DFT results

When boron-doped GaN, hexagonal BN-like polymorph with planarity enforced, 8.33% cation-site doping (epitaxially strained to the (0001) plane of the wurtzite phase at -3% biaxial strain, single Ga44B4N48 SQS) is calculated with r²SCAN+rVV10 (remark: not checked against measurements), the a-axis lattice parameter is 3.031 Å and the c lattice parameter is 5.976 Å.
When a pair of neutral Cr and Pb atoms in vacuum (lowest electronic state found, unrestricted calculation) is calculated with scalar-relativistic r²SCAN (remark: spin-contaminated, so the true ground state's may differ), the number of spin-up minus spin-down electrons with the atoms 1.5 Å apart is 4, the number of spin-up minus spin-down electrons with the atoms 1.6 Å apart is 4, the number of spin-up minus spin-down electrons with the atoms 1.8 Å apart is 4, the number of spin-up minus spin-down electrons with the atoms 2 Å apart is 4, the number of spin-up minus spin-down electrons with the atoms 2.2 Å apart is 4 and the number of spin-up minus spin-down electrons with the atoms 2.4 Å apart is 4.
When La-doped ferroelectric ZrO2 (Pca21, 6.25% cation substitution, 1.56% of O sites vacant for charge compensation) with dopants filling adjacent (001) cation planes one after another (stress-free conditions, Zr30La2O63 computational cell, concerted polarization reversal of the whole cell via the tetragonal state) is calculated with r²SCAN+rVV10, the anion switching displacement relative to the cations (mean) is 0.566 Å and the Z* of an anion averaged over its travel is -1.97 e.
When a Mo interstitial defect in monoclinic HfO2 (spin state with total moment 1 μB for defect charge -3 and 0 μB for defect charge -4) is calculated with HSE06 + one-dimensional multiphonon theory (remark: one charge is never the lowest (negative U); the repulsion is overstated; such values missed their lab check badly, and real capture can be far faster), the σn (direct multiphonon, 300 K, q = -3) is 3.4e-24 cm², the σn (direct multiphonon, 450 K, q = -3) is 2e-22 cm², the nonradiative electron capture coefficient at 300 K, direct multiphonon emission, for a center initially in charge state -3 is 3.2e-17 cm³/s and the thermal activation energy of σn near 300 K, electron capture at q = -3 is 0.30 eV.
When the gas-phase dissociative electron attachment e⁻ + ZnMe(NEt2) → ZnMe⁻ + NEt2 is calculated with PBE0-D3(BJ)//ωB97X-D3(BJ) (remark: not checked against measurements), the thermochemical threshold Eth(0 K) is 2.16 eV.
We ran r²SCAN+rVV10 on the reaction Hf(NMe2)4 → C8H23HfN4* + H* (by C-H scission; Hf(NMe2)4 = tetrakis(dimethylamido)hafnium) at a full inhibitor layer of aniline (bound by aniline → aniline*; 1.8 per nm²), less one molecule per cell, on bare Pt(111) slab (A = 1.67 nm² per cell) and found that its d(C–H) of the reacting pair at the TS is 1.65 Å, its d(H–Pt) of the reacting pair at the TS is 1.64 Å and its d(C–Pt) of the reacting pair at the TS is 3.08 Å.
We ran r²SCAN+rVV10 on Lu-substituted wurtzite GaN (16.7% cation-site substitution) ((0001) thin film under 0% biaxial strain, one quasirandom Ga40Lu8N48 supercell) and found that its average effective coordination number of Ga is 4.0, its mean Ga bond length is 1.956 Å, its average effective coordination number of Lu is 4.0, its mean Lu bond length is 2.156 Å, its average effective coordination number of N is 3.8 and its mean N bond length is 1.975 Å.
When an In atom (bonded to 5 O; to 6 O without the defect; 2.45 Å from the defect) at an O vacancy (charge +2; the missing O was bonded to 2 In and 1 Ga; nearest metals In at 2.3 Å, Ga at 2.4 Å, In at 2.4 Å, In at 2.7 Å and Ga at 3.5 Å) in amorphous In-Ga-Zn oxide (In:Ga:Zn = 2:1:1) is calculated with LAK on r²SCAN geometries (remark: such values missed their lab check, which had only other elements; a learned potential made the glass; includes a lasting rearrangement of the glass), the ¹¹⁵In quadrupole coupling C_Q (eQV_zz/h) is 123 MHz.
We ran r²SCAN + Boltzmann transport with a constant relaxation time on Lu5Si3C in P63/mcm, #193 (at the r2SCAN equilibrium geometry) (remark: this method missed its lab check on Hall coefficients for a constant mean free path; a component's sign depends on the scattering that is assumed; so anisotropic that a polycrystal's value can lie far from the mean) and found that its ordinary Hall coefficient R0 at 295 K in a weak field parallel to a (negative for electron-like carriers) is 11.1 ×10⁻¹⁰ m³/C, its low-field ordinary Hall coefficient RH at 295 K for B ∥ c is 4.00 ×10⁻¹⁰ m³/C and its 295 K ordinary Hall coeff. (low field, avg. over directions, − for electrons, + for holes) is 8.72 ×10⁻¹⁰ m³/C.
When an O vacancy defect complexed with an Al vacancy defect in theta-Al2O3 (charge -2, spin 1/2, on the Al site with 4 O at a mean 1.77 Å and the O site with 3 Al at a mean 1.83 Å, about Cs symmetry, nucleus: Al with 6 O at 1.81 to 2.08 Å, part of the defect, 7.49 Å from the atom with the most spin) is calculated with r²SCAN on HSE06 geometries, the aluminum-27 nuclear quadrupole coupling eQV_zz/h is -11.6 MHz and the atomic spin population (Voronoi partitioning) is 0.000 electrons.
When a Pca2_1 ZrO2 (011) slab in vacuum (8 cation layers) (polarization axis c, -1.5% applied biaxial strain, 1 OH⁻ bound to the positively poled surface and as many H⁺ to the negatively poled one per 37 Å² cell) is calculated with r²SCAN+rVV10 (remark: not checked against measurements), the effective coordination number in cation layer 1, counted from the positively polarized surface is 5.6, the effective coordination number in cation layer 2, counted from the positively polarized surface is 6.5, the effective coordination number in cation layer 3, counted from the positively polarized surface is 6.8, the effective coordination number in cation layer 4, counted from the positively polarized surface is 6.7, the effective coordination number in cation layer 5, counted from the positively polarized surface is 6.7 and the effective coordination number in cation layer 6, counted from the positively polarized surface is 6.7.
When an In atom (neighbours O at 2.06, 2.08, 2.10, 2.16 and 2.18 Å; nearest metal Zn at 2.90 Å; 2.93 Å from the defect) at an O vacancy (charge +2; the missing O was bonded to 3 In; nearest metals In at 2.1 Å, In at 2.3 Å, In at 2.9 Å, Zn at 2.9 Å and Zn at 3.1 Å) in amorphous oxide of In and Zn in the atomic ratio 1:5 is calculated with HSE06 on r²SCAN geometries (remark: such values missed their lab check, which had only other elements; a learned potential made the glass; includes a lasting rearrangement of the glass), the ¹¹⁵In quadrupole coupling C_Q (eQV_zz/h) is 334 MHz and the asymmetry parameter η of the electric field gradient tensor is 0.60.